DFT results

crystal & space group & functional & result \\
\hline
O$_{4}$PTl & No. 63 & r²SCAN & θ$_{D}$ from the mean sound velocity 340.3 K \\
Ag$_{2}$GaSiSr & No. 107 & r2SCAN+D3(BJ)-ATM & formation energy from the elements -0.33 eV per atom \\